First-principles data

formula, space group, theory, result
Li2PaIrO6, R-3, r2SCAN, formation energy -2.28 eV per atom
rhombohedral Rb3Dy3PaS8, "R-3m, No. 166", r2SCAN+rVV10, nearest neighbours (Pa–S) 2.74 Å; nearest neighbours (Dy–S) 2.75 Å; nearest neighbours (Rb–S) 3.32 Å
rhombohedral Mg2CrV3O8, "R-3, No. 148", r2SCAN+U shifted to the HSE06 gap, refractive index at 589 nm (across c) 2.18; refractive index at 589 nm (along c) 2.03
hexagonal Ca10Pt7Si3, "P6_3/mcm, No. 193", r2SCAN, formation energy -1.00 eV per atom
tetragonal FeNi14P, "P4/mmm, No. 123", r2SCAN, states at the Fermi level per eV per atom of its element (Fe 3d) 0.41; states at the Fermi level per eV per atom of its element (Ni 3d) 1.14; states at the Fermi level per eV per atom of its element (P 3p) 0.27
monoclinic C12H15Cl2NO2S, "Cc, No. 9", r2SCAN+rVV10, energy above hull 223 meV/atom; cohesive energy 4.57 eV/atom; density 1.52 g/cm³
orthorhombic Ba2Mg5Ag4, "Fmmm, No. 69", r2SCAN, mean Bader basin volume (Ba) 31.2 Å³; mean Bader basin volume (Mg) 12.1 Å³; mean Bader basin volume (Ag) 42.5 Å³
orthorhombic Ac3Bi2Te, "Immm, No. 71", r2SCAN+rVV10, states at Fermi level with spin-orbit coupling 0.34 per eV per atom
monoclinic RbNaMgBr4, "P2_1/m, No. 11", r2SCAN+rVV10 shifted to the HSE06 gap, refractive index at 589 nm (along b) 1.70; refractive index at 589 nm (at 5° from a) 1.70; refractive index at 589 nm (nearly perpendicular to the ab plane) 1.71
triclinic Ag2GeAsSe4, "P1, No. 1", r2SCAN, reflectance (450 nm) 44 %; reflectance (550 nm) 44 %; reflectance (633 nm) 42 %; reflectance (650 nm) 41 %
hexagonal SrZn2Ga3, "P6/mmm, No. 191", r2SCAN, width of hyperbolic range 0.00 eV; mean interband ε2 from 800 to 2500 nm 40
Sc6GeAs2S3, C2/m, r2SCAN, bulk modulus 93 GPa